Computed values

When the (100) intermetallic CoPt4Ni4 surface (space group #139) (film thickness 4.0 Å) is calculated with MACE-MPA-0 (machine-learned potential), the surface energy γ is 2.09 J/m^2.

When the (10-10) Pb6Se5Te surface (space group #164) (film thickness 3.8 Å) is calculated with rSCAN (remark: doubtful: it includes the strain energy of another functional's geometry), the surface energy γ is 0.44 J/m^2.

We ran PBEsol on a (11-20)-oriented surface of sodium beryllium phosphide NaBeP (space group #187) (film thickness 20.1 Å) and found that its surface energy γ is 1.02 J/m^2.

We ran WC on the (010) HgZn2SSe2 surface (space group #8) (film thickness 8.0 Å) and found that its surface energy γ is 0.39 J/m^2.

We ran PET-OMAD-S (machine-learned potential) on the (010) surface of Sc2Se3 (space group Fddd) (8.0 Å film) and found that its surface energy γ is 0.48 J/m^2.

When the (110) Cs2Ga2As2O surface (space group #12) (film thickness 3.8 Å) is calculated with r²SCAN+D4, the surface energy γ is 0.34 J/m^2.

We ran sX-LDA on a (11-20)-oriented surface of beryllium zinc selenide Be2Zn3Se5 (space group #160) (film thickness 5.8 Å) (remark: doubtful: it includes the strain energy of another functional's geometry) and found that its surface energy γ is 0.52 J/m^2.

When the (010) intermetallic TiTa5 surface (space group #11) (film thickness 9.2 Å) is calculated with PET-MAD-S 1.6 (machine-learned potential), the surface energy γ is 2.45 J/m^2.

When the (010) ordered Sc0.4In0.4Ga0.2N surface (space group #71) (film thickness 4.6 Å) is calculated with HSE06, the surface energy γ is 0.93 J/m^2.

When the (100) intermetallic Fe4ZnGa surface (space group #12) (film thickness 7.0 Å) is calculated with HISS (remark: doubtful: it includes the strain energy of another functional's geometry), the surface energy γ is 2.03 J/m^2.

When a (001)-oriented surface of titanium iridium germanide TiIrGe (space group #62) (film thickness 14.7 Å) is calculated with HSE06 (remark: doubtful: it includes the strain energy of another functional's geometry), the surface energy γ is 2.32 J/m^2.

We ran PBEsol on a (10-11)-oriented surface of calcium selenide Ca4Se3 (space group #166) (film thickness 10.6 Å) (remark: doubtful: the cells may differ in a second way, such as a distortion that only some of them made, so their differences needn't come from the stated change) and found that its surface energy γ is 0.96 J/m^2.